First-principles data

TaV$_{2}$In (Pm-3m, cubic) was studied in r2SCAN, where its magnetic moment equals 0.00 μB per atom.
Within r2SCAN, monoclinic B18 C3 Tm1 (C2/c) (remark: 4f moments left out) is found to have a magnetic moment of 0.00 μB per atom.
Within r2SCAN+rVV10, InC$_{2}$ (P2$_{1}$/m, monoclinic) is found to have a magnetic moment of 0.00 μB per atom.
Nb$_{2}$MoO$_{6}$ (P2/c, monoclinic) was studied in r2SCAN+U (remark: the magnetic order is undecided), where its magnetic moment equals 0.00 μB per atom.